Relaxed structures from a DFT study of these cases:
- an O vacancy with 2 N in place of 2 O beside it near the interface of amorphous HfO2 on amorphous Al2O3
- an O vacancy near the interface of amorphous HfO2 on amorphous Al2O3

They can include metastable forms and reference structures, such as a clean host or a free molecule. Learned potentials proposed many of the starting structures, and made any amorphous part.

A periodic cell (Al52Hf40N2O155, charge -1, net moment 1 μB), relaxed in r2SCAN:
249
Lattice="11 0 0 0 11 0 0 0 23.3476" pbc="T T T"
Al 3.276 7.173 0.005
O 0.754 4.532 0.152
Hf 0.039 6.564 0.219
Hf 4.722 2.364 0.438
Hf 1.167 9.488 0.381
O 9.678 3.086 0.528
O 3.739 5.481 0.526
O 2.403 0.16 0.577
O 7.105 7.293 0.63
Hf 8.182 1.828 0.805
Hf 4.512 10.016 0.951
O 1.744 7.564 1.14
O 10.094 8.263 1.175
Hf 8.084 8.964 1.152
O 4.404 7.87 1.305
O 8.607 10.976 1.493
O 7.487 5.027 1.609
O 0.988 1.948 1.701
O 6.307 9.863 1.802
O 5.089 3.826 1.927
Hf 5.331 5.881 1.87
O 4.378 1.255 2.013
O 10.216 5.713 2.06
Hf 0.057 3.789 2.161
O 0.98 9.713 2.433
O 7.024 1.772 2.547
O 3.512 10.001 2.67
Hf 2.363 0.755 2.793
O 1.65 4.387 3.025
Hf 2.88 8.078 3.051
Hf 10.677 8.168 3.2
O 8.399 8.996 3.214
O 3.885 6.351 3.306
Hf 8.392 5.245 3.369
Hf 7.329 10.924 3.399
Hf 5.249 2.682 3.633
O 9.537 3.486 3.562
O 6.582 6.47 3.569
O 1.255 7.077 3.705
O 3.446 1.88 4.151
O 9.384 6.917 4.285
O 8.972 0.553 4.421
O 7.081 3.958 4.371
O 1.242 0.839 4.466
O 4.468 4.297 4.556
Hf 2.513 5.252 4.585
Hf 7.443 7.955 4.824
O 6.354 9.749 4.784
O 3.171 8.599 4.942
O 6.405 1.523 4.994
O 10.737 9.086 4.984
Hf 8.368 2.46 5.101
Hf 10.731 0.061 5.483
O 1.856 3.559 5.566
Hf 5.631 5.581 5.656
O 7.676 6.046 5.872
O 5.707 7.604 5.901
O 4.139 0.268 6.031
Hf 2.593 1.651 6.124
O 1.185 6.065 6.076
Hf 4.574 9.286 6.071
O 10.207 2.034 6.215
O 9.92 5.075 6.216
Hf 10.34 7.168 6.265
O 3.707 5.949 6.368
O 8.562 8.536 6.395
O 1.385 0.013 6.838
O 4.341 2.843 6.893
O 7.979 3.163 6.947
Hf 0.567 4.126 7.007
O 7.718 0.793 7.07
Hf 5.649 1.245 7.076
O 0.76 8.181 7.412
O 9.892 10.568 7.401
Hf 8.277 5.055 7.545
O 6.171 5.05 7.586
Hf 2.457 6.936 7.673
Hf 7.877 9.881 7.722
O 5.816 10.227 7.726
O 1.562 2.464 7.825
O 3.603 8.733 7.87
Hf 9.279 1.661 8.119
O 9.457 6.729 8.122
O 9.995 3.751 8.404
O 1.407 5.314 8.433
Hf 0.614 9.982 8.384
O 3.72 0.891 8.567
Hf 4.797 3.932 8.586
O 5.959 2.237 8.872
O 3.966 5.878 9.102
O 10.936 0.851 9.398
Hf 4.231 10.11 9.399
O 8.313 9.035 9.475
Hf 2.083 1.722 9.647
O 3.181 3.531 9.743
O 5.717 8.605 9.848
O 2.062 10.437 9.763
O 2.195 7.343 9.904
O 8.159 5.286 10.016
Hf 9.476 7.401 10.046
O 10.961 8.718 9.982
O 8.821 2.212 10.069
Hf 2.128 5.23 10.342
Hf 9.784 4.013 10.407
O 0.86 3.57 10.46
Hf 4.374 7.273 10.548
O 5.84 10.995 10.476
O 5.686 3.976 10.585
O 10.729 5.958 10.928
Hf 5.575 1.923 10.953
Hf 7.15 9.552 11.105
O 3.661 1.452 11.228
Al 6.801 5.113 11.235
O 3.602 9.074 11.173
Hf 10.068 0.932 11.361
Hf 1.519 8.998 11.387
O 6.014 6.662 11.556
O 1.167 1.429 11.688
O 8.421 7.712 11.733
O 8.201 0.181 11.833
O 3.369 6.016 11.843
O 10.925 10.141 12.104
N 10.001 3.129 12.263
Al 0.89 3.159 12.258
Al 2.743 1.152 12.744
O 6.431 2.003 12.749
Al 0.1 6.171 12.696
O 1.262 4.845 12.825
O 1.284 7.481 12.767
Al 7.173 7.089 12.918
N 7.285 5.024 13.021
O 6.617 8.97 12.959
O 2.115 10.391 13.165
Al 8.036 1.301 13.388
O 2.282 2.786 13.405
Al 2.904 6.536 13.493
O 9.831 0.801 13.618
Al 8.929 4.269 13.56
O 4.229 0.594 13.687
O 9.783 5.817 13.702
Al 0.317 10.675 13.846
O 3.584 8.138 14.003
Al 5.909 4.659 14.198
O 4.67 5.873 14.2
Al 3.563 9.942 14.231
O 8.558 2.757 14.43
O 7.049 0.349 14.535
Al 5.573 1.409 14.501
Al 6.838 9.589 14.625
Al 1.727 4.04 14.659
O 6.793 7.291 14.747
O 0.867 1.154 14.892
Al 10.248 2.101 14.901
O 5.548 3.142 15.014
O 2.22 5.777 15.023
Al 4.932 7.485 15.024
O 10.94 3.803 15.189
O 10.799 9.643 15.185
O 5.177 9.476 15.307
O 8.226 9.138 15.625
O 2.957 10.675 15.74
O 8.393 5.337 15.929
Al 2.214 1.281 16.025
O 2.529 3.128 15.987
Al 8.22 7.259 15.969
O 10.01 7.127 16.239
O 9.675 1.176 16.311
Al 10.245 5.229 16.309
Al 9.313 10.388 16.329
O 5.136 1.117 16.416
Al 0.094 8.478 16.484
O 4.36 7.288 16.687
Al 2.366 6.258 16.773
Al 4.388 10.46 16.842
Al 5.55 2.855 16.868
O 5.856 4.745 17.047
O 1.676 7.931 17.115
O 0.79 5.478 17.205
O 7.317 2.842 17.321
Al 7.628 4.658 17.357
Al 8.545 1.649 17.544
O 7.32 7.286 17.54
O 10.367 9.713 17.622
O 8.005 10.981 17.614
O 2.497 1.491 17.741
Al 2.618 3.338 17.776
Al 5.606 7.761 17.846
O 9.721 4.372 17.932
O 5.572 9.557 17.948
O 3.195 5.197 17.961
O 3.071 10.105 18.187
O 4.399 3.133 18.412
Al 4.906 5.042 18.492
Al 2.183 8.695 18.633
Al 6.975 10.234 18.774
O 1.237 3.514 18.913
Al 0.25 5.001 18.891
O 9.166 2.045 19.125
O 7.724 5.155 19.084
O 5.355 6.673 19.206
Al 10.717 10.382 19.227
Al 2.683 0.507 19.267
Al 7.986 6.987 19.305
O 9.691 7.028 19.538
O 0.859 0.65 19.577
Al 8.91 3.854 19.567
O 7.582 8.844 19.605
O 0.749 9.016 19.646
O 1.114 6.262 19.873
O 3.084 7.932 19.919
O 6.712 0.46 20.09
Al 1.01 2.334 20.217
O 5.382 4.478 20.248
O 2.764 1.993 20.306
Al 4.004 3.215 20.338
Al 0.036 7.586 20.421
O 9.451 10.758 20.379
Al 8.292 1.306 20.529
O 10.36 4.2 20.542
O 3.796 10.655 20.553
Al 2.677 6.309 20.725
O 7.894 3.079 20.855
Al 5.709 6.116 21.013
O 3.007 4.541 21.099
O 7.273 6.959 21.081
Al 3.97 8.9 21.159
Al 5.29 0.344 21.269
Al 7.227 8.691 21.322
O 5.104 2.274 21.387
Al 6.422 3.514 21.623
O 5.651 9.397 21.619
O 4.312 6.999 21.726
O 0.499 2.404 21.94
Al 9.549 10.613 22.132
O 0.067 8.102 22.15
O 8.495 1.011 22.298
Al 10.388 3.869 22.357
O 6.352 5.1 22.44
O 1.923 6.351 22.371
O 8.397 9.312 22.483
O 9.426 5.533 22.733
O 3.072 8.986 22.772
Al 2.508 4.583 22.88
O 0.065 10.944 22.922
O 5.158 0.456 23.045
O 2.838 2.823 23.233
Al 1.368 1.564 23.314
O 6.663 2.741 23.272
Al 7.752 5.761 23.327

A periodic cell (Al52Hf40N2O155, charge -2), relaxed in r2SCAN:
249
Lattice="11 0 0 0 11 0 0 0 23.3476" pbc="T T T"
O 0.774 4.54 0.141
Hf 0.075 6.584 0.213
Hf 4.703 2.327 0.448
Hf 1.197 9.511 0.352
O 2.41 0.184 0.542
O 9.682 3.105 0.503
O 3.788 5.457 0.501
O 7.2 7.296 0.62
Hf 8.176 1.869 0.791
Hf 8.113 8.989 1.036
Hf 4.533 10.013 0.952
O 1.779 7.608 1.143
O 10.113 8.284 1.127
O 4.451 7.826 1.323
O 8.629 0.024 1.481
O 7.48 4.964 1.558
O 1 1.962 1.684
O 6.349 9.858 1.741
Hf 5.334 5.834 1.896
O 4.395 1.175 2.007
O 5.056 3.781 1.994
O 10.206 5.691 2.013
Hf 0.089 3.803 2.156
O 0.906 9.824 2.378
O 7.037 1.76 2.604
O 3.453 9.949 2.622
Hf 2.346 0.732 2.77
Hf 2.876 8.016 3.05
O 1.642 4.425 3.08
O 8.44 9.015 3.148
Hf 10.64 8.295 3.171
Hf 8.419 5.256 3.293
O 3.878 6.291 3.33
Hf 7.397 10.891 3.359
O 9.561 3.49 3.526
O 6.633 6.471 3.462
Hf 5.285 2.651 3.698
O 1.18 7.157 3.697
O 3.463 1.86 4.141
O 9.375 6.932 4.228
O 7.113 3.979 4.331
O 8.946 0.579 4.505
O 1.234 0.865 4.452
O 4.505 4.252 4.67
Hf 2.563 5.2 4.666
Hf 7.408 7.918 4.748
O 6.326 9.74 4.676
O 3.152 8.606 4.912
O 10.732 9.152 4.976
Hf 8.375 2.533 5.093
O 6.444 1.586 5.185
Hf 10.74 0.104 5.513
O 1.867 3.536 5.594
Hf 5.64 5.541 5.816
O 5.662 7.577 5.805
O 7.645 6.075 5.904
Hf 4.582 9.293 6.017
O 4.162 0.285 6.062
Hf 2.609 1.647 6.118
O 1.233 6.056 6.099
O 9.961 5.081 6.18
Hf 10.415 7.167 6.155
O 10.232 2.086 6.254
O 8.526 8.591 6.253
O 3.723 5.913 6.5
O 1.393 0.025 6.836
O 8.004 3.178 6.943
O 4.305 2.828 7.099
Hf 0.564 4.106 7.057
Hf 5.617 1.241 7.252
O 0.821 8.208 7.364
O 9.869 10.592 7.401
O 7.694 0.819 7.65
Hf 8.359 5.086 7.596
O 5.862 10.07 7.64
O 6.18 4.997 7.691
Hf 7.906 9.821 7.655
O 1.596 2.424 7.84
Hf 2.437 6.936 7.763
O 3.649 8.663 7.825
O 9.529 6.895 7.949
Hf 9.376 1.853 8.188
O 9.982 3.812 8.446
Hf 0.603 9.96 8.387
O 1.455 5.243 8.454
O 3.887 0.712 8.621
Hf 4.793 4.002 8.833
O 5.973 2.332 8.993
O 10.94 0.856 9.329
O 4.051 5.903 9.369
O 8.368 9.187 9.414
Hf 4.321 9.833 9.414
Hf 2.266 1.618 9.588
O 8.344 5.465 9.678
O 2.12 10.334 9.734
O 3.011 3.548 9.826
O 1.956 7.268 9.884
Hf 9.418 7.385 9.934
O 5.807 8.358 10.002
O 10.909 8.814 9.998
O 8.82 2.259 10.167
O 5.934 10.878 10.33
Hf 1.927 5.268 10.44
O 0.455 3.798 10.707
Hf 9.378 4.146 10.818
Hf 5.724 1.788 10.932
O 5.623 3.877 10.904
Hf 4.654 6.998 10.948
O 10.52 6.152 11.118
O 3.627 8.821 11.126
O 3.804 1.444 11.175
Hf 7.184 9.506 11.212
Hf 10.197 0.811 11.298
Hf 1.551 8.927 11.355
O 1.347 1.472 11.472
O 8.273 7.767 11.566
O 8.355 0.099 11.916
O 3.18 5.926 11.985
O 6.105 6.27 12.115
O 0.005 10.189 12.205
Al 0.745 3.057 12.309
Al 6.346 4.446 12.471
N 8.247 4.743 12.566
Al 2.796 1.218 12.66
O 6.65 2.067 12.72
N 10.117 2.261 12.727
O 1.25 7.485 12.783
Al 10.832 6.41 12.887
Al 7.75 6.668 12.902
O 6.405 9.283 12.948
O 0.675 4.82 13.05
O 2.263 10.441 13.092
O 2.21 2.889 13.344
Al 8.26 1.163 13.466
O 4.33 0.695 13.572
Al 2.798 6.636 13.605
O 9.363 6.794 13.828
O 3.662 8.191 13.905
Al 0.441 10.505 13.946
Al 5.707 1.561 14.197
Al 8.852 4.181 14.246
Al 3.698 10.023 14.184
O 9.625 0.192 14.424
O 4.38 5.83 14.451
O 6.979 0.398 14.575
Al 1.485 4.147 14.606
O 6.842 7.239 14.575
Al 6.834 9.629 14.61
O 8.488 2.532 14.68
O 0.921 1.08 14.816
Al 10.27 1.941 14.891
Al 4.98 7.473 14.929
Al 5.375 4.464 14.966
O 1.959 5.869 15.03
O 0.434 9.171 14.998
O 10.64 3.929 15.148
O 5.211 9.443 15.35
O 5.201 2.656 15.517
Al 8.373 7.303 15.644
O 8.272 9.159 15.57
O 3.208 10.878 15.711
O 8.459 5.169 15.764
O 2.238 3.203 15.948
Al 2.223 1.339 15.982
Al 9.253 10.607 16.194
O 10.01 7.056 16.388
Al 10.277 5.237 16.489
Al 0.133 8.421 16.481
O 9.99 1.408 16.576
O 4.29 7.281 16.595
O 5.803 4.881 16.802
Al 2.383 6.271 16.765
Al 4.389 10.27 16.964
O 1.659 7.851 17.225
Al 5.59 2.337 17.252
Al 7.546 4.826 17.291
O 0.836 5.403 17.296
O 7.372 7.078 17.348
O 10.396 9.815 17.4
O 8.041 0.157 17.49
O 7.289 2.944 17.454
O 5.422 0.634 17.565
Al 8.656 1.828 17.566
O 2.575 1.572 17.688
Al 2.504 3.408 17.725
Al 5.629 7.572 17.699
O 3.218 5.134 17.874
O 9.676 4.448 17.991
O 5.527 9.272 17.976
O 2.975 10.083 18.146
O 4.452 3.142 18.438
Al 4.917 4.958 18.407
Al 6.776 10.434 18.515
Al 2.132 8.684 18.676
O 1.204 3.518 18.965
Al 0.224 5.017 19.003
O 7.632 5.207 19.052
O 5.294 6.585 19.099
Al 10.677 10.434 19.068
Al 2.727 0.527 19.194
O 9.197 2.141 19.188
Al 8.018 7.092 19.163
O 7.649 9.007 19.351
O 0.891 0.639 19.476
O 9.703 7.007 19.514
Al 8.829 3.933 19.587
O 0.641 9.038 19.57
O 1.124 6.287 19.925
O 3.04 7.973 19.972
O 6.732 0.49 20.076
Al 1.018 2.273 20.191
O 2.773 1.983 20.285
O 5.364 4.476 20.259
O 9.492 10.836 20.321
Al 3.99 3.228 20.351
Al 0.019 7.615 20.411
Al 8.284 1.344 20.51
O 3.815 10.668 20.496
O 10.291 4.301 20.559
Al 2.702 6.337 20.752
O 7.852 3.11 20.868
Al 5.765 6.153 20.906
O 7.246 7.12 20.881
O 2.988 4.55 21.095
Al 4.017 8.928 21.131
Al 7.283 8.858 21.072
Al 5.305 0.36 21.232
O 5.083 2.29 21.412
O 5.695 9.444 21.533
Al 6.387 3.554 21.626
O 4.357 7 21.686
O 0.492 2.426 21.9
O 0.124 8.125 22.137
Al 9.588 10.669 22.061
O 8.514 1.051 22.289
Al 10.393 3.901 22.338
O 6.459 5.181 22.345
O 1.969 6.37 22.405
O 8.421 9.361 22.37
O 9.465 5.58 22.727
O 3.154 8.998 22.779
Al 2.525 4.586 22.871
O 0.095 10.975 22.881
O 5.158 0.446 23.021
O 2.835 2.824 23.228
Al 1.356 1.574 23.287
O 6.625 2.783 23.295
Al 7.799 5.762 23.331
Al 3.35 7.175 23.341

A periodic cell (Al52Hf40N2O155, charge -1, net moment 1 μB), relaxed in r2SCAN:
249
Lattice="11 0 0 0 11 0 0 0 23.3476" pbc="T T T"
Al 7.79 5.765 0.012
Al 3.328 7.184 0.007
O 0.76 4.547 0.151
Hf 0.057 6.59 0.222
Hf 1.183 9.517 0.361
Hf 4.685 2.328 0.452
O 9.67 3.11 0.513
O 3.768 5.465 0.51
O 2.398 0.189 0.554
O 7.183 7.3 0.642
Hf 8.167 1.872 0.81
Hf 4.519 10.02 0.969
O 10.101 8.289 1.134
Hf 8.1 8.995 1.056
O 1.761 7.611 1.153
O 4.435 7.833 1.332
O 8.615 0.026 1.494
O 7.467 4.972 1.585
O 0.981 1.967 1.685
O 6.334 9.865 1.756
Hf 5.323 5.836 1.894
O 4.39 1.172 2.013
O 5.042 3.779 1.986
O 10.189 5.698 2.023
Hf 0.071 3.807 2.16
O 0.893 9.829 2.387
O 7.036 1.77 2.618
O 3.44 9.949 2.642
Hf 2.322 0.726 2.768
O 1.634 4.426 3.069
Hf 2.868 8.012 3.058
Hf 10.634 8.288 3.174
O 8.428 9.019 3.161
Hf 8.405 5.262 3.326
O 3.873 6.289 3.335
Hf 7.372 10.895 3.374
O 9.54 3.495 3.539
O 6.601 6.459 3.494
Hf 5.264 2.64 3.684
O 1.17 7.151 3.707
O 3.442 1.847 4.133
O 9.375 6.941 4.232
O 1.208 0.855 4.446
O 7.08 3.974 4.352
O 8.938 0.567 4.506
O 4.481 4.237 4.641
Hf 2.554 5.189 4.656
O 6.306 9.73 4.685
Hf 7.41 7.928 4.755
O 3.144 8.561 4.934
O 10.728 9.134 4.992
Hf 8.364 2.519 5.08
O 6.433 1.555 5.162
Hf 10.726 0.089 5.511
O 1.841 3.526 5.576
Hf 5.657 5.533 5.737
O 5.67 7.562 5.822
O 7.668 6.063 5.862
O 4.139 0.246 6.047
Hf 4.574 9.262 6.023
Hf 2.594 1.635 6.093
O 1.249 6.043 6.109
O 10.23 2.073 6.247
O 9.971 5.083 6.183
Hf 10.444 7.168 6.157
O 8.506 8.599 6.268
O 3.74 5.847 6.512
O 1.387 0.01 6.831
O 8.018 3.164 6.933
O 4.269 2.777 7.022
Hf 0.563 4.097 7.051
Hf 5.601 1.205 7.196
O 0.844 8.188 7.375
O 9.864 10.582 7.419
O 7.684 0.797 7.618
O 6.191 4.977 7.617
Hf 8.355 5.089 7.565
Hf 7.904 9.803 7.688
O 5.855 10.052 7.661
O 1.588 2.417 7.82
Hf 2.468 6.897 7.773
O 3.66 8.637 7.847
O 9.53 6.914 7.944
Hf 9.366 1.825 8.157
Hf 0.619 9.94 8.375
O 9.964 3.803 8.455
O 1.431 5.233 8.467
O 3.88 0.688 8.62
Hf 4.745 4.022 8.702
O 5.923 2.324 8.906
O 10.965 0.851 9.314
O 4.027 5.924 9.287
Hf 4.331 9.825 9.414
O 8.386 9.191 9.465
Hf 2.249 1.609 9.563
O 8.342 5.484 9.646
O 2.13 10.299 9.737
O 3.003 3.538 9.802
O 1.96 7.242 9.916
Hf 9.428 7.372 9.936
O 5.85 8.351 10.044
O 10.918 8.797 10
O 8.801 2.214 10.14
Hf 1.9 5.233 10.45
O 5.947 10.879 10.374
O 0.456 3.705 10.68
O 5.615 3.965 10.665
Hf 9.394 4.104 10.702
Hf 5.678 1.815 10.829
Hf 4.663 6.954 10.897
O 10.589 6.085 11.046
O 3.798 1.429 11.148
O 3.645 8.779 11.117
Hf 7.196 9.495 11.247
Hf 10.212 0.761 11.27
Hf 1.564 8.893 11.335
O 1.363 1.409 11.455
O 8.337 7.75 11.641
O 8.301 0.187 11.951
O 3.229 5.892 11.973
O 6.11 6.206 12.106
Al 6.399 4.382 12.204
O 10.984 10.157 12.22
Al 0.778 2.979 12.29
N 8.22 4.645 12.438
Al 2.815 1.168 12.64
N 10.174 2.157 12.737
O 6.223 2.537 12.694
Al 10.932 6.295 12.808
O 1.285 7.439 12.775
Al 7.779 6.573 12.891
O 0.812 4.748 12.972
O 6.435 9.251 12.99
O 2.263 10.418 13.103
O 2.246 2.805 13.345
Al 8.452 1.193 13.499
O 4.342 0.665 13.568
Al 2.846 6.625 13.58
O 9.467 6.343 13.775
O 3.707 8.173 13.912
Al 0.447 10.513 13.953
Al 5.652 1.658 14.139
Al 8.935 4.354 14.181
Al 3.706 10.009 14.193
O 6.986 0.551 14.418
O 4.495 5.8 14.416
O 9.636 0.198 14.489
O 8.549 2.65 14.595
Al 1.558 4.114 14.58
O 6.924 7.147 14.586
Al 6.835 9.787 14.595
O 0.912 1.079 14.861
Al 10.311 2.025 14.941
Al 5.058 7.487 14.906
O 2.041 5.836 15.009
O 0.424 9.16 14.981
O 10.71 3.959 15.127
Al 5.45 4.561 15.164
O 5.247 9.483 15.348
O 5.239 2.755 15.496
O 8.213 9.227 15.59
O 3.208 10.868 15.713
O 8.456 5.152 15.817
Al 8.25 7.389 15.837
Al 2.23 1.33 15.995
O 2.28 3.193 15.951
Al 9.269 10.639 16.233
O 9.955 7.107 16.366
Al 10.255 5.269 16.468
Al 0.132 8.434 16.474
O 9.972 1.46 16.598
O 4.348 7.285 16.561
Al 2.364 6.267 16.755
O 5.87 4.914 16.898
Al 4.38 10.287 16.977
O 1.669 7.864 17.208
Al 5.585 2.35 17.255
O 0.804 5.45 17.282
Al 7.634 4.734 17.355
O 7.344 7.181 17.421
O 10.409 9.833 17.404
O 8.052 0.164 17.526
O 5.429 0.652 17.518
O 7.285 2.914 17.478
Al 8.664 1.83 17.626
O 2.591 1.569 17.697
Al 2.534 3.4 17.733
Al 5.597 7.608 17.746
O 3.229 5.144 17.848
O 9.648 4.451 17.985
O 5.502 9.306 18.018
O 2.962 10.093 18.153
O 4.453 3.158 18.439
Al 4.919 4.978 18.456
Al 6.781 10.439 18.549
Al 2.123 8.688 18.678
O 1.2 3.535 18.939
Al 0.225 5.038 18.995
O 7.641 5.222 19.084
O 5.271 6.607 19.135
Al 10.674 10.443 19.088
Al 2.713 0.533 19.212
O 9.205 2.167 19.235
Al 8.006 7.109 19.21
O 7.642 9.025 19.394
O 0.879 0.659 19.477
O 9.699 7.012 19.514
Al 8.842 3.959 19.644
O 0.633 9.043 19.572
O 1.128 6.307 19.911
O 3.034 7.99 19.979
O 6.719 0.52 20.081
Al 1.002 2.3 20.187
O 2.759 2.006 20.282
O 5.361 4.487 20.275
O 9.484 10.848 20.334
Al 3.98 3.239 20.377
Al 0.014 7.622 20.419
Al 8.278 1.358 20.543
O 3.801 10.686 20.507
O 10.318 4.327 20.567
Al 2.693 6.355 20.765
O 7.861 3.135 20.911
Al 5.747 6.166 20.945
O 7.233 7.126 20.911
O 2.979 4.567 21.099
Al 3.998 8.945 21.145
Al 7.267 8.865 21.109
Al 5.293 0.371 21.245
O 5.076 2.301 21.425
O 5.678 9.458 21.54
Al 6.382 3.562 21.657
O 4.338 7.013 21.705
O 0.477 2.435 21.9
O 0.107 8.132 22.141
Al 9.578 10.671 22.075
O 8.5 1.049 22.307
Al 10.386 3.907 22.353
O 6.437 5.189 22.378
O 1.948 6.377 22.41
O 8.411 9.366 22.391
O 9.447 5.581 22.733
O 3.134 9.007 22.789
Al 2.509 4.594 22.88
O 0.089 10.984 22.886
O 5.141 0.448 23.029
O 2.819 2.829 23.225
Al 1.338 1.577 23.288
O 6.613 2.781 23.312
